Computed values

We ran optB88-vdW//rev-vdW-DF2 on the reaction MoOCl4(g) + 4/3 (CH3)2NNH2(g) → Mo(s) + 4/3 CH3NCH2(g) + 2/3 N2(g) + 1/2 O2(g) + 4 HCl(g) (remark: this method missed its lab check, putting depositions too far uphill) and found that its electronic energy change of the reaction, ΔE is 4.13 eV, its ΔG_rxn (200 °C, each gas at 1 bar) is 0.74 eV, its ΔG_rxn (300 °C, each gas at 1 bar) is 0.14 eV and its ΔG_rxn (400 °C, each gas at 1 bar) is -0.45 eV.